Simulation summary

NiZr5Sb3 [P63/mcm, hexagonal], (0001) surface plane, terminated by half a plane of Zr2Ni, with Zr3Sb3 beneath | r2SCAN | mean of the two principal surface stresses (tension positive) 1.7 N/m